{"formula": "triclinic AlVO5B", "sg": "P-1, triclinic", "xc": "r2SCAN+U", "formation enthalpy [eV atom⁻¹]": -2.82}
{"formula": "orthorhombic Pd3Co6C", "sg": "Fmmm, orthorhombic", "xc": "DFT (r2SCAN)", "formation enthalpy [eV atom⁻¹]": 0.19}
{"formula": "orthorhombic MnSrN", "sg": "Cmcm, orthorhombic", "xc": "DFT (r2SCAN)", "formation enthalpy [eV atom⁻¹]": -0.56}
{"formula": "K2V2S5", "sg": "C2/c", "xc": "r2SCAN+rVV10", "formation enthalpy [eV atom⁻¹]": -1.22}
{"formula": "PtTiF4", "sg": "P21/m", "xc": "r2SCAN+U", "formation enthalpy [eV atom⁻¹]": -2.90}
{"formula": "ZnHfRuO6", "sg": "P212121", "xc": "r2SCAN+rVV10", "formation enthalpy [eV atom⁻¹]": -2.00}
{"formula": "ZrNb2O6", "sg": "P21/c", "xc": "hybrid DFT (HSE06)", "formation enthalpy [eV atom⁻¹]": -2.94}
{"formula": "trigonal NbY2S5", "sg": "P-3, trigonal", "xc": "r2SCAN+rVV10", "formation enthalpy [eV atom⁻¹]": -1.90}
{"formula": "MgSnSe", "sg": "P3m1", "xc": "r2SCAN+rVV10", "formation enthalpy [eV atom⁻¹]": -0.80}
{"formula": "orthorhombic RuY3Sb4", "sg": "Pmc2_1, orthorhombic", "xc": "r2SCAN+rVV10", "formation enthalpy [eV atom⁻¹]": -1.05}
{"formula": "Ag2MnCO2F5", "sg": "P-1", "xc": "r2SCANh", "formation enthalpy [eV atom⁻¹]": -1.85}
{"formula": "Co2AlSi2", "sg": "P3m1", "xc": "DFT (r2SCAN)", "formation enthalpy [eV atom⁻¹]": -0.48}